compound  functional  remark  result
TaSi2(10-10)/YNiSb(100) interface  r2SCAN+rVV10 with HSE06 band edges  this method failed a lab check: a barrier's change between two metals on one substrate  φBn 0.14 eV; φBp 0.26 eV
film of IrSi on Si(100), with Au segregation  r2SCAN with HSE06 band edges  this method failed its lab check  φBn 0.67 eV; φBp 0.45 eV
a-Al2Mg2O5 gate dielectric on MoSe2 monolayer  r2SCAN with hybrid band edges  a learned potential made the glass; this method failed its lab check  band offset CBM(Al2Mg2O5) − CBM(MoSe2) 2.383 eV; band offset VBM(MoSe2) − VBM(Al2Mg2O5) 2.412 eV
NbIr(101)/tetragonal GeO2(110) interface  r2SCAN+rVV10 with HSE06 band edges  this method failed a lab check: a barrier's change between two metals on one substrate  φBn 0.20 eV; φBp 3.55 eV
YPt2 on In2AsP(110)  r2SCAN with HSE06 band edges  this method failed its lab check  φBn -0.30 eV; φBp 1.05 eV
a-Si0.9Zn0.1O1.9 gate dielectric on InGaP2  r2SCAN with hybrid band edges  a learned potential made the glass; this method failed its lab check  band offset CBM(Si0.9Zn0.1O1.9) − CBM(InGaP2) 3.067 eV; band offset VBM(InGaP2) − VBM(Si0.9Zn0.1O1.9) 4.094 eV
WRh3 on Ge(001)  r2SCAN with HSE06 band edges  this method failed its lab check  φBn 0.64 eV; φBp 0.01 eV
TiTc(111)/BaMg2As2(0001) interface  r2SCAN+rVV10 with HSE06 band edges  this method failed a lab check: a barrier's change between two metals on one substrate  φBn 0.27 eV; φBp 1.31 eV